- cubic Au4GeSb3 [Pm-3m, No. 221], neutral Ge on the Au site (next to 6 Sb), 32-atom host supercell: HSE06 (remark: doubtful) D(E) averaged from about 0.4 eV below to about 0.4 eV above EF 0.415 states/eV per atom
- Hf4ZrS8Te2 [C2/m]: vdW-DF2 D(E) averaged from about 0.4 eV below to about 0.4 eV above EF 0.175 states/eV per atom
- cubic LiCo2O4 [Fd-3m, No. 227], neutral O vacancy defect, 28-atom host supercell: LDA D(E) averaged from about 0.4 eV below to about 0.4 eV above EF 0.875 states/eV per atom, spin polarisation in the vicinity of the Fermi level -41.52 %, total spin magnetic moment of the cell 3.776 μ_B, maximum local spin moment 0.543 μ_B
- Zr5Sn3Si [P63/mcm]: vdW-DF3-opt1 D(E) averaged from about 0.4 eV below to about 0.4 eV above EF 0.610 states/eV per atom
- tetragonal Hf4NiSi [P4/mcc, No. 124]: SG4 D(E) averaged from about 0.4 eV below to about 0.4 eV above EF 0.945 states/eV per atom
- hexagonal VPdS2 [P-6m2, No. 187]: TASK D(E) averaged from about 0.4 eV below to about 0.4 eV above EF 0.584 states/eV per atom
- trigonal Hf3Zr3IrSb2 [P31m, No. 157], Zr-site Mo, 1 in every 9 substituted: MS-PBEl D(E) averaged from about 0.4 eV below to about 0.4 eV above EF 0.695 states/eV per atom
- rhombohedral Pd3NiGa4 [R3, No. 146], Ga-site Zn (next to 6 Ga, 1 Ni and 6 Pd), 25% Zn doping: AM05 D(E) averaged from about 0.4 eV below to about 0.4 eV above EF 0.423 states/eV per atom
- La2ScPt4Ga3 [P-4m2], neutral Pt vacancy (site 3 of 3), 30-atom cell: r2SCAN D(E) averaged from about 0.4 eV below to about 0.4 eV above EF 0.683 states/eV per atom
- rhombohedral ScTi3Fe8 [R3m, No. 160]: r2SCAN (remark: doubtful) D(E) averaged from about 0.4 eV below to about 0.4 eV above EF 0.559 states/eV per atom, spin polarisation in the vicinity of the Fermi level -12.50 %, maximum local spin moment 2.534 μ_B
- Ca2Au3Zn4Al [P-4m2], neutral Al-on-Au antisite (5-fold site), 30-atom cell: r2SCAN D(E) averaged from about 0.4 eV below to about 0.4 eV above EF 0.402 states/eV per atom
- tetragonal YZr2N3 [I4/mmm, No. 139], N-site O (next to 1 Y and 5 Zr), 1 in every 15 substituted: r2SCAN D(E) averaged from about 0.4 eV below to about 0.4 eV above EF 0.256 states/eV per atom
- tetragonal MgY2Cu2 [P4/mbm, No. 127], neutral Y self-interstitial, 30-atom host supercell: LDA D(E) averaged from about 0.4 eV below to about 0.4 eV above EF 0.752 states/eV per atom
- Sr3Cr2O8 [C2]: LDA D(E) averaged from about 0.4 eV below to about 0.4 eV above EF 0.392 states/eV per atom, spin polarisation in the vicinity of the Fermi level 92.11 %, maximum local spin moment 0.825 μ_B
- tetragonal Cu4Ge [P4/nbm, No. 125]: rMS-RPBEl D(E) averaged from about 0.4 eV below to about 0.4 eV above EF 0.268 states/eV per atom
- Ag7In [Fm-3m], Pb substituting for In, 1 in 4: r2SCAN+rVV10 D(E) averaged from about 0.4 eV below to about 0.4 eV above EF 0.236 states/eV per atom